With PBEsol, we obtain for Ga$_2$GeTe in I-42d ((001)-plane biaxial strain: +3%, cell clamped out of plane) an energy difference ΔE with respect to the unstrained lattice of 15.84 meV atom⁻¹ and an average in-plane normal stress (+ tensile, − compressive) of 2.987 GPa.
With r²SCAN, we obtain for fcc copper (-1% [110] uniaxial strain) a calculated density of 9.248 g/cm3, an average nearest-neighbour interatomic distance of 2.504 Å, a shortest bond length from Cu to its first coordination sphere of 2.504 Å, a largest Cu–ligand distance in the first coordination shell of 2.533 Å and a mean transverse normal strain of 0.347 %. In experiments on unstrained Cu (cubic, Fm-3m), the density is 8.96 g/cm³ (298 K).
Calculations on nickel monosilicide in P4/nmm (in the unit cell of PdSi) with MS1 yield a mean density of states in a window of roughly ±0.2 eV centred on E$_F$ of 0.356 states/eV per atom and a Fermi velocity averaged over the Fermi surface of 5.481 10⁵ m/s.
With PBEsol, we obtain for GaRuY in P-62m a bulk modulus B of 126 GPa.
With PBEsol, we obtain for ordered Ti$_{0.5}$Zr$_{0.5}$WN$_2$ in Amm2 a formation energy from the elements of -1.1 eV per atom.
Calculations on ordered In$_{0.5}$Ga$_{1.5}$NAs in R3m with PET-OMat-S (machine-learned potential) (remark: without LO-TO splitting) yield an ω$_{max}$(Γ) of 516 cm⁻¹.
With HSE06, we obtain for tetragonal strontium tungstate (+1.5% [110] uniaxial strain, lateral dimensions fixed) a computed smallest direct gap of 6.049 eV.
With PET-MAD-S 1.6 (machine-learned potential), we obtain for LiNaTe in F-43m a G$_{VRH}$ of 10.76 GPa, a Young's modulus E in the Hill approximation of 27.97 GPa, an elastic stiffness coefficient c$_{11}$ of 40.31 GPa, an elastic stiffness coefficient c$_{12}$ of 14.80 GPa, an elastic stiffness coefficient c$_{44}$ of 9.60 GPa and a polycrystalline Poisson's ratio ν (Hill average) of 0.300.
With r²SCAN, we obtain for SnNiSrN in P4/nmm a formation energy from the elements of -0.5 eV per atom.
With LDA+U, we obtain for TiAl$_2$ZnO$_6$ in R3 an elastic stiffness coefficient c$_{33}$ of 354.0 GPa, an elastic stiffness coefficient c$_{44}$ of 94.59 GPa, a maximum phonon frequency at Γ (simulation cell) of 718.1 cm⁻¹, a polycrystalline Poisson's ratio ν (Hill average) of 0.296, a longitudinal sound velocity v$_l$ (polycrystalline) of 8.803 km s⁻¹ and an aggregate shear-wave velocity V$_S$ of 4.738 km s⁻¹.
With r2SCAN+D3(BJ), we obtain for In$_2$S$_2$Se in R-3m (remark: without LO-TO splitting) an ω$_{max}$(Γ) of 289 cm⁻¹.
Calculations on SrCaZrPbO6 in R3 with r²SCAN yield an elastic stiffness coefficient c$_{44}$ of 66.50 GPa, a maximum phonon frequency at Γ (simulation cell) of 710.4 cm⁻¹, a polycrystalline Poisson's ratio ν (Hill average) of 0.295, a longitudinal sound velocity v$_l$ (polycrystalline) of 6.046 km s⁻¹, an aggregate shear-wave velocity V$_S$ of 3.262 km s⁻¹ and an elastic Debye temperature θ$_D$ of 449.4 K.
Calculations on NbZrGe$_2$Sb$_2$ in P4mm (biaxially strained by -2% in the (001) plane) with PBEsol yield a lowest zone-center optical phonon frequency (negative if imaginary) of 109.8 cm⁻¹.
With MACE-MPA-0 (machine-learned potential), we obtain for Zr4Ta4ZnAu3 in I4mm a volume per atom of 19 Å³ per atom.
With r2SCAN-L, we obtain for Zn$_2$MgS$_3$ in P3m1 (P = 0.5 GPa) a volume per atom of 20 Å³ per atom.
Calculations on SnPb$_5$S$_2$Te$_4$ in Pm ((100)-plane biaxial strain: -3.6%, cell clamped out of plane) with PBEsol (remark: without LO-TO splitting) yield an ω$_{max}$(Γ) of 204 cm⁻¹.
Calculations on Zn$_7$Se$_4$S$_2$Te in Cm (under +1.8% shear between [001] and [010]) with PBEsol yield a computed smallest direct gap of 0.879 eV.
Calculations on ordered ZnGeP$_{1.5}$Sb$_{0.5}$ in C2 (-3.6% [010] uniaxial strain) with PET-MAD-S 1.6 (machine-learned potential) yield a lowest zone-center optical phonon frequency (negative if imaginary) of 81.39 cm⁻¹.
With r²SCAN, we obtain for Ca$_2$SrBaSb$_2$O in I4mm ((001)-plane biaxial strain: -3.6%, cell clamped out of plane) a lowest zone-center optical phonon frequency (negative if imaginary) of 66.83 cm⁻¹.
Calculations on Te$_2$Se in R3m with r2SCAN+D4 yield a volume per atom of 31 Å³ per atom.
Calculations on ordered NaInSe$_{0.5}$Te$_{1.5}$ in C2 with r²SCAN yield a formation energy from the elements of -0.8 eV per atom.
Calculations on HfZr3Hg2 in P4mm (on the lattice of HfZr3Pt2) with r²SCAN yield a mean density of states in a window of roughly ±0.2 eV centred on E$_F$ of 0.835 states/eV per atom.
Calculations on ordered AgInSe$_{0.5}$S$_{1.5}$ in C2 (biaxially strained by +0.5% in the (001) plane) with PBEsol yield a lowest zone-center optical phonon frequency (negative if imaginary) of 29.11 cm⁻¹.
Calculations on AlBAsSb in Pmm2 (-1% biaxial strain in the (001) plane) with PBEsol yield a mean density of states in a window of roughly ±0.2 eV centred on E$_F$ of 0.104 states/eV per atom, an energy difference ΔE with respect to the unstrained lattice of 1.924 meV atom⁻¹ and an average in-plane normal stress (+ tensile, − compressive) of -1.408 GPa.
With PBEsol, we obtain for Si$_6$CSn$_4$Ge in P1 a volume per atom of 22 Å³ per atom.
Calculations on TaW4 in I4/m with r2SCAN+SOC yield a mean density of states in a window of roughly ±0.2 eV centred on E$_F$ of 0.341 states/eV per atom.
With LDA, we obtain for CaAg in Cmcm a mean density of states in a window of roughly ±0.2 eV centred on E$_F$ of 0.570 states/eV per atom and a Fermi velocity averaged over the Fermi surface of 5.600 10⁵ m/s.
With PBEsol, we obtain for Li$_5$NaO$_6$ in Cm a m$_e$* of 1.29 m_e.
With HSE06, we obtain for Ag2Rh5 in I4/mmm a computed energy band gap of 0.0 eV.
Calculations on K2PbSnSb2 in #156 (at the lattice parameters of K2PbSnAs2) with PBEsol (remark: without LO-TO splitting) yield an ω$_{max}$(Γ) of 195 cm⁻¹.
Calculations on AgYSe$_2$ in C2 with PET-OMAD-S (machine-learned potential) yield a lowest zone-center optical phonon frequency (negative if imaginary) of 49.21 cm⁻¹.
With PBEsol, we obtain for MgZnSi2Sb3P in P1 a harmonic average of the effective mass of holes over crystal directions of 0.159 m_e, a G$_{VRH}$ of 27.25 GPa, a Young's modulus E in the Hill approximation of 70.49 GPa, a maximum phonon frequency at Γ (simulation cell) of 429.4 cm⁻¹, an E$_{mix}$ (ref. MgZnSi$_2$P$_4$ and MgZnSi$_2$Sb$_4$, both I-4) of 20.37 meV atom⁻¹ and a polycrystalline Poisson's ratio ν (Hill average) of 0.293.